DFT results

perovskite SrZrO3/BaZrO3 (110) superlattice, 1/1 cation-layer repeat, stress σ = 0, SG P42/nmc, axes a_pc ≤ b_pc by PBEsol on r2SCAN+rVV10 geometries (remark: not checked against measurements) => a-axis Born effective charge averaged over the Sr atoms 2.61 e, site-averaged b-axis Born effective charge of strontium 2.61 e, mean Sr Born charge Z* parallel to the c axis 2.56 e, a-axis Born effective charge averaged over the Ba atoms 2.65 e, site-averaged b-axis Born effective charge of barium 2.65 e, mean Ba Born charge Z* parallel to the c axis 2.77 e
perovskite SrHfO3 with 4 Hf replaced by Sn in a supercell of 8 formula units, 1 SQS cell, unstressed, sp. gr. P-1, a_pc ≤ b_pc ≤ c_pc by PBEsol on r2SCAN+rVV10 geometries (remark: not checked against measurements) => a-axis Born effective charge averaged over the Sr atoms 2.49 e, site-averaged b-axis Born effective charge of strontium 2.54 e, mean Sr Born charge Z* parallel to the c axis 2.54 e, a-axis Born effective charge averaged over the Hf atoms 5.58 e, site-averaged b-axis Born effective charge of hafnium 5.60 e, mean Hf Born charge Z* parallel to the c axis 5.55 e
perovskite-type SrZrO3 with 1 W on the Zr sublattice and 1 vacancy on the Sr sublattice per 8 formula units, lowest-energy configuration found, zero stress, space group P1, pseudocubic axes with a ≤ b ≤ c by PBEsol on r2SCAN+rVV10 geometries (remark: not checked against measurements) => a-axis Born effective charge averaged over the Sr atoms 2.47 e, site-averaged b-axis Born effective charge of strontium 2.50 e, mean Sr Born charge Z* parallel to the c axis 2.52 e, a-axis Born effective charge averaged over the Zr atoms 6.06 e, site-averaged b-axis Born effective charge of zirconium 6.00 e, mean Zr Born charge Z* parallel to the c axis 6.17 e